Simulation summary

theta-Al2O3 (C2/m), vacancy of Al, on the Al site with 4 O neighbours at a mean 1.77 Å, net spin 3 μB at charge 0 and 2 μB at charge -1 / DD-r2SCAN (remark: the spin is unsure; such values missed their lab check) / emission width at 0 K (electron capture at charge 0): 0.88 eV
rutile GeO2 (P42/mnm), Ta on Ge's site, net spin 0 μB at charge +1 and 1 μB at charge 0 / HISS (remark: such values missed their lab check) / emission width at 0 K (hole capture at charge 0): 0.59 eV
C (No. 227), niobium on a lattice site, M_tot = 1 μ_B at q = 0, M_tot = 2 μ_B at q = -1 / hybrid DFT (HSE06) (remark: such values missed their lab check) / emission width at 0 K (electron capture at charge 0): 0.16 eV / emission width at 0 K (hole capture at charge -1): 0.14 eV
beta-N₄Si₃, carbon-aluminum pair (C_Si–Al_Si), N↑ − N↓ equivalent to 1 μB at q = 0 and 0 μB at q = -1, higher-lying local minimum at q = -1 / DD-r2SCAN (remark: such values missed their lab check) / emission width at 0 K (electron capture at charge 0): 0.68 eV / emission width at 0 K (hole capture at charge -1): 0.63 eV
cubic Y2O3 (Ia-3), Zr on Y's site, on the Y site with 6 O neighbours at a mean 2.28 Å, net spin 1 μB at charge 0 and 0 μB at charge -1, in a metastable form at charge -1 / DFT (r2SCAN) (remark: the host also self-traps holes; such values missed their lab check) / emission width at 0 K (hole capture at charge -1): 0.49 eV
zinc-blende SeZn, substitutional chromium on the zinc site, M_tot = 3 μ_B at q = +1, M_tot = 4 μ_B at q = 0 / hybrid DFT (HSE06) (remark: such values missed their lab check) / emission width at 0 K (electron capture at charge +1): 0.19 eV
c-Si, bismuth-bismuth pair (Bi_Si–Bi_Si), M_tot = 0 μ_B at q = +2, M_tot = 1 μ_B at q = +1 / HISS (remark: one charge is never the lowest (negative U); the pair isn't bound at some charges; such values missed their lab check) / emission width at 0 K (electron capture at charge +2): 0.04 eV / emission width at 0 K (hole capture at charge +1): 0.04 eV
monoclinic HfO₂ (No. 14), silicon-niobium pair (Si_Hf–Nb_Hf), N↑ − N↓ equivalent to 1 μB at q = 0 and 2 μB at q = -1, higher-lying local minimum at q = 0 / hybrid DFT (HSE06) (remark: the host also self-traps holes; such values missed their lab check) / emission width at 0 K (hole capture at charge -1): 0.54 eV
4H-CSi, substitutional yttrium on the silicon site, Si_k site, net magnetic moment 1 μB when the charge is 0 and 0 μB when it is -1 / hybrid DFT (HSE06) (remark: such values missed their lab check) / emission width at 0 K (electron capture at charge 0): 0.37 eV
α-quartz O₂Si (No. 154), hydrogen-vacancy pair (Hᵢ–Vac_Si), N↑ − N↓ equivalent to 1 μB at q = 0 and 0 μB at q = -1, higher-lying local minimum at q = -1 / hybrid DFT (HSE06) (remark: such values missed their lab check) / emission width at 0 K (electron capture at charge 0): 0.56 eV / emission width at 0 K (hole capture at charge -1): 0.71 eV
zinc-blende GaP, gallium antisite on the phosphorus site, M_tot = 1 μ_B at q = -1, M_tot = 0 μ_B at q = -2 / hybrid DFT (HSE06) (remark: such values missed their lab check) / emission width at 0 K (electron capture at charge -1): 0.20 eV / emission width at 0 K (hole capture at charge -2): 0.17 eV
c-BN, substitutional cobalt on the boron site, M_tot = 2 μ_B at q = 0, M_tot = 3 μ_B at q = -1 / DFT (r2SCAN) (remark: such values missed their lab check) / emission width at 0 K (electron capture at charge 0): 0.56 eV / emission width at 0 K (hole capture at charge -1): 0.52 eV
monoclinic ZrO2 (P21/c), N on O's site, on the O site with 4 Zr neighbours at a mean 2.21 Å, net spin 1 μB at charge 0 and 0 μB at charge -1, in a metastable form at charge 0 / DD-r2SCAN (remark: one charge is never the lowest (negative U); such values missed their lab check) / emission width at 0 K (electron capture at charge 0): 0.58 eV
bixbyite In2O3 (Ia-3), Te on O's site, net spin 0 μB at charge +4 and 1 μB at charge +3 / hybrid DFT (HSE06) (remark: it has rearranged away from the named sites; one charge is never the lowest (negative U); the host also self-traps holes; such values missed their lab check) / emission width at 0 K (hole capture at charge +3): 0.42 eV
antiferrodistortive O₃SrTi, substitutional vanadium on the titanium site, M_tot = 0 μ_B at q = +1, M_tot = 1 μ_B at q = 0 / hybrid DFT (HSE06) (remark: depends on the cell's size; may include a distortion of the host itself; such values missed their lab check) / emission width at 0 K (hole capture at charge 0): 0.53 eV
wurtzite GaN, hydrogen-phosphorus pair (Hᵢ–P_N), N↑ − N↓ equivalent to 1 μB at q = 0 and 0 μB at q = -1, higher-lying local minimum at q = -1 / HISS (remark: one charge is never the lowest (negative U); such values missed their lab check) / emission width at 0 K (hole capture at charge -1): 0.48 eV
zinc-blende SiGe (F-43m), Zn on Si's site, an ordered alloy, net spin 2 μB at charge 0 and 1 μB at charge -1 / DD-r2SCAN (remark: the spin is unsure; depends on the cell's size; such values missed their lab check) / emission width at 0 K (electron capture at charge 0): 0.06 eV / emission width at 0 K (hole capture at charge -1): 0.05 eV
beta-Ga₂O₃, vacancy-aluminum pair (Vac_O–Al_Ga), O site with 3 Ga neighbours at a mean 1.91 Å and Ga site with 6 O neighbours at a mean 2.00 Å, magnetic moment 0 μ_B at q = +2 and 1 μ_B at q = +1, metastable configuration at q = +2 / DD-r2SCAN (remark: one charge is never the lowest (negative U); the pair isn't bound at some charges; one vibration describes it poorly; the host also self-traps holes; such values missed their lab check) / emission width at 0 K (hole capture at charge +1): 0.50 eV
w-AlN, vacancy-silicon pair (Vac_N–Si_Al), M_tot = 0 μ_B at q = +2, M_tot = 1 μ_B at q = +1 / hybrid DFT (HSE06) (remark: the pair isn't bound at some charges; such values missed their lab check) / emission width at 0 K (electron capture at charge +2): 0.52 eV / emission width at 0 K (hole capture at charge +1): 0.51 eV